Computed values

[r2SCAN] Ba3SnS5 (P4/ncc, no. 130): ρ = 4.35 g cm⁻³, energy relative to the most stable decomposition products = 24 meV/atom, E_coh = 4.49 eV/atom
[r²SCAN+rVV10] RaNbO3 (010) surface (Cmcm, no. 63): surface energy per unit area = 0.45 J/m^2
[r2SCAN] CoHf29N40 (C2/m, no. 12): formation energy per atom = -1.76 eV/atom
[HSE06] Cd14GeTe16 (Pmm2): calculated bandgap energy = 0.83 eV